Calculated properties

compound	space group	functional	computed band gap [eV]	measured
Cu3MoAsSe3	Imm2, No. 44	r2SCAN	0.28	-
Ag2In2SiS6	Cc, No. 9	HSE06	2.09	band gap = 2.41 eV (monoclinic)
LiGdSi2N4	Pc	HSE06	4.64	-
Li2MgO2	P-3m1	r2SCAN+rVV10	5.92	-
Ba24Zr3RuO31S	P4mm, No. 99	HSE06	2.45	-
BaSr3B8S16	P222	HSE06	3.41	-
CsPtGa4Sn2	P4/mmm	r2SCAN+rVV10	0.00	-
γ-Na2MoO4	-	an optimally tuned hybrid with spin-orbit coupling	7.21	Na2MoO4 (Fd-3m): optical gap = 4.57 eV (absorption edge from [F(R)hv]^2 plot, UV-Vis diffuse reflectance)